Simulation summary

## product complex of the gas-phase ligand exchange Ir(hfac)(CO)2 + SiH2Cl2 → IrCl(CO)2 + SiH2ClOC(CF3)(CHC(CF3)(O)), singlet; hfac: hexafluoroacetylacetonate
PBE0-D3(BJ)//ωB97X-D3(BJ) results
remark: not checked against measurements
enthalpy at 298 K relative to the separated reactants: 11.8 kJ/mol

## first intermediate in the aqueous cleavage of the Si-H bond of SiH(NH2)2-H (a cluster model of hydrogen-rich nitride or polysilazane) by HF2⁻, 3 further explicit waters, etchant at 1 mol/L, associative path; at this point: adduct
B3LYP-D4/C-PCM results
Si-H distance (bond to the leaving group): 1.486 Å
Si-F distance (new bond): 1.731 Å
angle between the new bond and the bond to the leaving group: 92 degrees

## amorphous In-Ga-Zn oxide (In:Ga:Zn = 1:1:2), In atom (bonded to 5 O and 1 H; to 6 O without the defect; 1.87 Å from the defect) at interstitial H (charge -1; as H on metal; nearest metals Zn at 1.6 Å, In at 1.9 Å, Ga at 2.5 Å, Ga at 3.0 Å and Ga at 3.4 Å)
LAK on r2SCAN geometries results
remark: such values missed their lab check, which had only other elements; a learned potential made the glass; usually not the lowest form at this charge; includes a lasting rearrangement of the glass
quadrupole coupling C_Q of ¹¹⁵In: -190 MHz

## H₂/Mo₃Si(110) (Si-terminated, Si precoverage 8.9 nm⁻²), lateral cell area: 1.35 nm²
rev-vdW-DF2 results
net Bader charge on the adsorbate: -0.01 e
work function change on adsorption: -0.01 eV
highest harmonic wavenumber of the adsorbate: 4257 cm-1

## clean (111)-oriented copper surface, one impact of a neutral 50 eV Ar atom, 55° off-normal incidence, aimed along a line 1.26 Å from one top-layer Cu atom and 0.38 Å from another, substrate temperature 0 K, depths relative to the highest substrate atom, negative above it
r2SCAN molecular dynamics results
remark: one trajectory, not a mean
kinetic energy of the slab (at 26.1 fs): 0.16 eV
kinetic energy of the slab (at 30.7 fs): 2.43 eV
kinetic energy of the slab (at 41.4 fs): 7.36 eV
kinetic energy of the slab (at 56.2 fs): 9.48 eV
kinetic energy of the slab (at 71.5 fs): 8.91 eV
kinetic energy of the slab (at 86.8 fs): 5.63 eV

## amorphous In-Zn oxide (In:Zn = 1:1), 90 O atoms, defect-free, quenched sample 6
LAK on r2SCAN geometries results
remark: such values missed their lab check; a learned potential made the glass
mean size of the quadrupole coupling C_Q of ¹⁷O (over all): 2.47 MHz
mean size of the quadrupole coupling C_Q of ¹⁷O (over the 15 bonded to 3 metals): 3.78 MHz
mean size of the quadrupole coupling C_Q of ¹⁷O (over the 72 bonded to 4 metals): 2.26 MHz
mean size of the quadrupole coupling C_Q of ¹⁷O (over the 3 bonded to 5 metals): 0.84 MHz

## Cl-covered Pd(111) (1.0 Cl atoms per nm² on the terrace), etch step *PdCl + *Cl → PdCl2(g) (the Pd is an adatom, and takes Cl from the terrace), A = 1.05 nm² per surface cell
r2SCAN+rVV10 results
remark: r2SCAN+rVV10's magnetism here may be an artefact
Bader charge of the reacting Cl atom at the transition state: -0.44 e

## the transition state of the gas-phase protolysis Ir(EtCp)(CO)2 + HCOOH → Ir(HCOO)(CO)2 + EtCpH, singlet path; EtCpH: 1-ethylcyclopentadiene
ωB97X-D3(BJ) results
magnitude of the imaginary frequency: 1474 cm-1
total Hirshfeld charge on the first reactant's atoms: 0.01 e